Within LDA on r2SCAN+rVV10 geometries, a slab model of the monoclinic ZrO2 (001) surface (P21/c, free-standing, 6 cation layers) (2 × 1 lateral supercell, no passivation, Zn_Zr ×1 and V_O ×1 per 54 Å² cell, dopants in the mid-slab layers) (remark: not checked against measurements; the doped film is only metastable) is found to have a solution energy (taking up wurtzite ZnO and giving off monoclinic ZrO2) of 1.588 eV per Zn and a magnitude of the change on doping in the vacuum-level step of 0.20 eV.